Calculated properties

ωB97M-V//ωB97X-D3(BJ) gives gaseous W(CO)4(OH2)⁻ (anion of: aquatetracarbonyltungsten) a multiplicity of the most stable spin state of 2.
PBE0-D3(BJ)//ωB97X-D3(BJ) gives gaseous TaBr (name: tantalum monobromide) (remark: not checked against measurements; includes a large, rough spin-orbit shift; a ground state's spin is unsure) an IE_v of 7.23 eV and an AIE of 7.15 eV.
DFT-r2SCAN gives Pb replacing Ru at the I1 fault, (0001) plane, in Ru (elemental ruthenium) (P63/mmc) a Bader charge on Pb at the site closest to the fault plane of 0.31 e, a shortest interatomic distance from Pb at the site adjacent to the fault plane (closest site) of 2.758 angstrom, a Bader charge on Pb in the bulk-like region far from the fault of 0.34 e, a shortest bond length of Pb in the bulk-like region away from the fault of 2.736 angstrom and a V_rel (far from the fault) of 8.3 Å³.
rev-vdW-DF2//r2SCAN+rVV10 gives the reaction [C4H7O2]* + Mo(CO)6 → [C4H7O2]Mo(CO)5* + CO at a full inhibitor layer of butanoic acid (bound by nPrCOOH + OH* → C4H7O2* + H2O; 3.4 per nm²), less one molecule per cell, on amorphous SiO2 with 4.1 OH/nm² (1.45 nm² cell) (remark: not checked against measurements; one patch of a glass that a learned potential made; the slab has a lower form) a reaction energy from the separated reactants to the adsorbed products of 0.48 eV and an overall energy change of reaction from isolated reactants to isolated products of 0.50 eV.
scalar-relativistic r2SCAN predicts that the Sn + Cs system (two neutral atoms in free space) (lowest electronic state found, spin-unrestricted) has a net number of unpaired electrons at 0.9 Å of 3, a net number of unpaired electrons at 1 Å of 1, a net number of unpaired electrons at 1.1 Å of 1, a net number of unpaired electrons at 1.2 Å of 1, a net number of unpaired electrons at 1.3 Å of 1 and a net number of unpaired electrons at 1.4 Å of 1.
RPBE + defect scattering theory gives Al5W (P6322) (remark: not checked against measurements; this defect holds the excess only below a site fraction of about 7e-11 at 400 °C; only the initial slope, as a whole at.% may add far less; may not be converged with the cell's size) a residual resistivity per at.% of excess W (dilute limit, with Al vacancy as the compensating defect, at the 6g Al site) of 69.0 μΩ cm.
ωB97M-V//r2SCAN+rVV10 gives the reaction [C2H2N3]* + HfCp(NMe2)3 → NMe2* + [C2H2N3]Hf(C5H5)(NMe2)2 (HfCp(NMe2)3 = (cyclopentadienyl)tris(dimethylamido)hafnium) at a full inhibitor layer of 1,2,4-triazole (bound by triazole + NH2* → C2H2N3* + NH3; 3.4 per nm²) on amorphous Si3N4 with surface densities of 4.3 NH2 and 4.3 NH per nm² (1.16 nm² cell) (remark: not checked against measurements; from a constrained structure, not a true saddle; its edge-sharing tetrahedra may be unusually reactive; one patch of a glass that a learned potential made; the slab has a lower form) a saddle-point energy relative to the isolated reactants of -0.06 eV and an activation barrier relative to the adsorbed state of 0.93 eV.
a collision-limit estimate on r2SCAN-D4//PBE0-D3(BJ) predicts that the gas-phase reaction Cu(nacnac)(vtms) → Cu(nacnac) + SiMe3(vinyl) (nacnac: N,N'-dimethyl-2,4-pentanediiminato, vtms: vinyltrimethylsilane) (remark: not checked against measurements) has an upper-bound log10 k(p→∞) at 200 °C, with k in s⁻¹ of 1.0, an upper-bound log10 k(p→∞) at 300 °C, with k in s⁻¹ of 4.3 and an upper-bound log10 k(p→∞) at 400 °C, with k in s⁻¹ of 6.7.
transition-state theory on r2SCAN+rVV10 predicts that the reaction Si-H* + Mo(MeCp)(CO)2(NO) → Si-Mo(CO)2(NO)* + MeCpH (Mo(MeCp)(CO)2(NO) = dicarbonyl(methylcyclopentadienyl)(nitrosyl)molybdenum) on H-capped silicon (100)-(2×1) surface, one H on each atom of the dimers (1.18 nm² cell, gas at 10 Pa) (remark: this method missed its lab check on sticking probabilities; with estimated vibrations) has a log10 of the first-order pre-exponential factor for reaction of the adsorbed species in s⁻¹ at 250 °C of 12.7 and a log10(k/s⁻¹) from the adsorbed state at 250 °C of -7.5.
DFT-r2SCAN gives Zn on Si's site in 4H-SiC (P63mc) (in its lowest form at each charge) (remark: the spin is unsure; not checked against measurements) an algebraically smallest eigenvalue of Pij, the elastic dipole tensor, in the 0 charge state (positive if the crystal expands) of 3.8 eV, a second-largest principal component of the elastic dipole tensor for charge state 0 (positive if the defect expands the lattice) of 3.8 eV and a largest eigenvalue of the defect force-dipole tensor at charge 0 (positive when the defect expands the lattice) of 12.1 eV.
rev-vdW-DF2 predicts that the elementary step CO* -> C* + O* on the Mo(110) surface has a d(C–O) at the transition state for the bond being cleaved of 1.88 angstrom, an imaginary frequency of the transition state (magnitude, rigid slab) of 526 1/cm, a q_ads(TS), net Bader charge of -1.66 e and a ZPE correction to the forward barrier of -0.05 eV.
HSE06 (partly with r2SCAN force constants) + T-matrix and Boltzmann transport predicts that substitutional vanadium in C (carbon) (Fd-3m) (charge +1, V relaxed off the site, no free-carrier scattering) (remark: the same calculation in r2SCAN missed its lab check on dopants that give free carriers; rough, as it's largely extrapolated to long waves; from a small supercell, whose images affect the defect strongly) has a phonon thermal conductivity at 300 K and a defect density of 1 × 10²¹ cm⁻³ of 219 W/(m·K).
B2GP-PLYP-D3(BJ)//ωB97X-D3(BJ) predicts that gaseous TaCl2(NMe2)⁻ (doublet, anion of: dichloro(dimethylamido)tantalum) (remark: a ground state's spin is unsure) has a relative electronic energy of the quartet state (doublet = 0) of 0.20 eV.
rev-vdW-DF2 predicts that the reaction 4/3 RuAl(s) + RuCl4(g) → 7/3 Ru(s) + 2/3 [AlCl3]2(g) (remark: this method missed its lab check, putting depositions too far uphill) has an electronic contribution to the reaction energy of -5.09 eV, a ΔG_rxn (200 °C, each gas at 1 bar) of -4.75 eV, a ΔG_rxn (300 °C, each gas at 1 bar) of -4.68 eV and a ΔG_rxn (400 °C, each gas at 1 bar) of -4.62 eV.
CCSD(T)//ωB97X-D3(BJ) predicts that gaseous PbH3 (name: lead trihydride) (remark: not checked against measurements) has an IE_v of 8.28 eV, an AIE of 7.46 eV, an EA_vert of 1.60 eV, an EA_ad of 2.22 eV and an anion VDE of 2.65 eV.
rev-vdW-DF2 on r2SCAN+rVV10 geometries predicts that single Ir adatom on a free-standing pristine 1H-MoSe2 monolayer (remark: the same calculation in r2SCAN+rVV10 missed its lab check) has an E_ads at the most favorable site, referenced to the isolated atom, positive for binding of 3.20 eV and an ETS (through-sheet penetration, free atom = 0) of -2.05 eV.